LaMoO4 [C2/c], (010) surface, 11.4 Å thick layer by DFT-HSE06 => maximum local spin moment 1.200 μ_B
FeMn5, slab model of the (010) surface, ca. 11 Å thick, outermost manganese exchanged for vanadium by DFT (LDA) (remark: doubtful) => total magnetic moment per atom 0.00 Bohr magnetons per atom
AlLa3O6 [Cmc21], substitutional selenium on the oxygen site (site 3 of 4), substitution level 1/24 by GW (G0W0@HSE06) => theoretical largest energy gap near the Fermi level 5.926 eV, theoretical ε(lowest unoccupied) − ε(highest occupied) 5.926 eV
TaNbSbO7F [Amm2] by DFT (LDA) => average electron effective mass 0.30 m_0
IORb3 [P63/mmc] by DFT-PBEsol => atomic volume 35.6 Å³/atom
BaAl2Te4 [P4/nbm], (100) surface, 8.4 Å film by GW (G0W0@PBEsol) => theoretical VBM–CBM gap 3.79 eV
Mo2RuV3 [Cmmm] by DFT-PBEsol => bulk modulus B_0 256 GPa
CoRu4, slab model of the (0001) surface, ~11 Å thick ({111} of the parent cubic lattice) by MS-B86bl => theoretical VBM–CBM gap 0.00 eV
Bi2CaIn2Sn [Pmc21], (110) surface, 8.6 Å thick layer by DFT-PBEsol => average distance from each atom to its closest neighbor 3.069 angstrom, slab thickness between the outermost nuclei 8.557 angstrom, separation of the closest pair of atoms 2.998 angstrom
Pb3S4SeSn3Te [Cm] by PET-OMAD-S (machine-learned potential) => bulk modulus B_0 52 GPa
CuMnSeTe [Cm], neutral copper on the manganese site, vs. pure elements, 32 atoms/cell by PET-OMat-S (machine-learned potential) => defect formation energy 0.39 eV
TaWC2 [P-6m2], (11-20) surface, 4.4 Å film by SOGGA => work function φ 4.28 eV